DFT results

alpha-quartz SiO₂ [P3₂21, trigonal], oxygen divacancy (V(O)–V(O)), charge 0, atom: Si with 3 O at 1.63 to 1.64 Å and 1 Si at 2.40 Å, 1.4 Å from the defect by HSE06 ΔSCF on r2SCAN geometries (remark: such values missed their lab check; the frozen core may make Si's shifts 10 to 20% too large) -> Si 2p binding energy shift with respect to the pristine bulk -0.63 eV
4H-SiC, complex of F replacing C and P replacing C (F(C)–P(C)), 4H polytype, charge +2, on the C site with 4 Si at 1.89 Å, atom: Si with 2 C at 1.85 to 1.86 Å, 1 P at 2.22 Å and 1 Si at 2.58 Å, 2.2 Å from the defect by PBEsol ΔSCF on r2SCAN geometries (remark: such values missed their lab check; the frozen core may make Si's shifts 10 to 20% too large) -> silicon 2p core-electron binding energy minus its value at the same site in the defect-free lattice 0.41 eV, Si 2p XPS chemical shift vs. the mean of all silicon sites in the defect-free crystal 0.43 eV